gadolinium titanium oxide Gd$_{2}$TiO$_{5}$ (space group Pnma)
functional: r²SCAN
average volume per atom: 13.9 Å³ per atom

indium tin telluride In$_{4}$SnTe$_{7}$ (space group Pmn2$_{1}$)
functional: r2SCAN+rVV10
modulus of rigidity (G): 9 GPa
Young's modulus: 23 GPa

lanthanum zinc oxide La$_{3}$ZnO (space group Pm-3m), (100) surface plane
functional: r2SCAN+rVV10
surface energy per unit area: 0.97 J/m2

ordered Mg$_{0.8}$Zn$_{0.2}$Se (space group I-4)
functional: r2SCAN+rVV10
net spin moment: 0.00 μ_B/atom

indium gallium aluminum oxide InGa$_{2}$AlO$_{6}$ (space group C2/c)
functional: r2SCAN with independent particles and HSE06's gap, at 589 nm
double refraction at 589 nm (if that is longer than the direct-gap wavelength): 0.044
refractive index n at 589 nm (below the direct band gap): 1.87

potassium zirconium tin fluoride KZrSnF$_{7}$ (space group Pnma)
functional: PBE0
calculated minimum direct energy gap: 6.71 eV
calculated band gap with SOC: 6.45 eV
mass per unit volume: 3.65 g/cc
decomposition energy ΔE$_{d}$ (compound minus competing phases): 25 meV atom⁻¹

iron cobalt germanide Fe$_{3}$Co$_{4}$Ge (space group P4/mmm)
functional: r²SCAN
largest atom-resolved magnetic moment: 3.15 μ_B
saturation magnetization: 1.99 T
spin polarization ratio at the Fermi energy (absolute value): 28 %
ferromagnetic stabilization energy relative to the lowest competing magnetic order: 191 meV per magnetic atom

rhombohedral antimony tritelluride (space group R-3m)
functional: AMSET without the carriers' screening of phonons (r2SCAN's bands fitted to HSE06's, with spin-orbit coupling)
n-type Seebeck coefficient S (10¹⁹ cm⁻³, 900 K, AMSET): -133 μV/K
polar optical phonon scattering rate of electrons in the pure crystal at 900 K: 69.0 per ps

zinc palladium oxide Zn$_{2}$Pd$_{3}$O$_{8}$ (space group C2/m)
functional: r2SCAN+U
heat of formation: -0.92 eV/atom

dibarium trisilicate (space group P2$_{1}$/c)
functional: HSE
calculated minimum direct energy gap: 6.35 eV
calculated band gap with SOC: 6.35 eV

calcium titanium oxide CaTi$_{4}$O$_{9}$ (space group P4/n)
functional: HSE
calculated minimum direct energy gap: 4.58 eV
mass per unit volume: 3.50 g/cc
decomposition energy ΔE$_{d}$ (compound minus competing phases): 105 meV atom⁻¹

BaCuBi (space group P63/mmc)
functional: r2SCAN+rVV10, with independent particles
film extinction coefficient at 365 nm: 2.12
365 nm refractive index (RI) of the film: 2.67

pyrochlore Y2Ti2O7 (space group Fd-3m), (110) surface
functional: r²SCAN
surface energy per unit area: 1.30 J/m2

Ga1 S3 Sb1 (space group Cmc2$_{1}$)
functional: HSE06+D3
average volume per atom: 21.1 Å³ per atom

Cu2 Ga1 In1 Se5 Zn1 (space group C222$_{1}$)
functional: r²SCAN
wavenumber of the strongest IR band: 214 cm-1
IR intensity of the strongest mode: 278 km/mol per formula unit
volume-normalised total infrared band strength: 6.63 km/mol per Å³
strongest IR peak intensity normalized to the sum of all IR intensities: 18 %
ω$_{max}$(Γ) without LO-TO splitting: 242 cm-1

Ag2 Mg1 Si1 Te4 (001) (space group I-42m)
functional: r2SCAN+rVV10
remark: may be polar
surface energy per unit area: 0.87 J/m2